Formula  Space group  observed  Functional  Formation energy [eV per atom]
Sr3Cd2As2Se2  Pnnm  -  r2SCAN+rVV10  -1.4
BaWO4  P21/c  BaWO4 (I41/a): formation enthalpy = -402 kcal/mol (298 K)  DFT-r2SCAN  -2.8
monoclinic LiHf7Si7Te7  P2/c  -  DFT-r2SCAN  -0.8
Rb4Bi2Si2O7(CO3)2  R-3  -  r2SCAN+rVV10  -2.1